Computed values

Within HSE06, HfTa2Nb3C6 (P4/mmm) is found to have a ΔHf of -0.77 eV atom⁻¹.
Within TPSSh, BaMg2Sb2 (C2/c) (remark: doubtful: it includes the strain energy of another functional's geometry) is found to have a relative energy E_rel (reference: I4/mmm structure) of 55.27 meV/atom.